Simulation summary

When n-type carriers in AsBa$_{2}$MgP in Cmc2$_{1}$ is calculated with r2SCAN with spin–orbit coupling, the thermoelectric power (TEP) at room temperature with doping of 1e+18 per cubic centimetre is -415 μV K⁻¹, the thermoelectric power (TEP) at room temperature with doping of 1e+19 per cubic centimetre is -223 μV K⁻¹, the thermoelectric power (TEP) at room temperature with doping of 1e+20 per cubic centimetre is -76 μV K⁻¹ and the thermoelectric power (TEP) at room temperature with doping of 1e+21 per cubic centimetre is -36 μV K⁻¹. When n-type carriers in silver zinc phosphate in P2$_{1}$/c is calculated with HSE06 with spin–orbit coupling, the thermoelectric power (TEP) at room temperature with doping of 1e+18 per cubic centimetre is -402 μV K⁻¹, the thermoelectric power (TEP) at room temperature with doping of 1e+19 per cubic centimetre is -211 μV K⁻¹ and the thermoelectric power (TEP) at room temperature with doping of 1e+20 per cubic centimetre is -67 μV K⁻¹. We ran HSE06 on n-type carriers in B$_{2}$Ir$_{3}$Tm in P6/mmm and found that its thermoelectric power (TEP) at room temperature with doping of 1e+18 per cubic centimetre is -6 μV K⁻¹, its thermoelectric power (TEP) at room temperature with doping of 1e+19 per cubic centimetre is -6 μV K⁻¹, its thermoelectric power (TEP) at room temperature with doping of 1e+20 per cubic centimetre is -6 μV K⁻¹ and its thermoelectric power (TEP) at room temperature with doping of 1e+21 per cubic centimetre is -6 μV K⁻¹. We ran r2SCAN with spin–orbit coupling on electrons in Y4Te3S4 in C2/m and found that its thermoelectric power (TEP) at room temperature with doping of 1e+18 per cubic centimetre is -557 μV K⁻¹, its thermoelectric power (TEP) at room temperature with doping of 1e+19 per cubic centimetre is -365 μV K⁻¹, its thermoelectric power (TEP) at room temperature with doping of 1e+20 per cubic centimetre is -208 μV K⁻¹ and its thermoelectric power (TEP) at room temperature with doping of 1e+21 per cubic centimetre is -63 μV K⁻¹.